Computed values

| crystal | symmetry | case | functional | work function [eV] |
|---|---|---|---|---|
| SnRuCe | C2/m, No. 12 | (001) slab, 14.4 Å thick | DFT-HSE06 | 4.1 |